First-principles data

La2MgTiO6 (P21/c) was studied in r2SCAN+D4, where its theoretical band gap equals 3.70 eV.
Within PBE+D3, IrO2 (P42/mnm) is found to have a spin moment of Ir of 0.00 μB.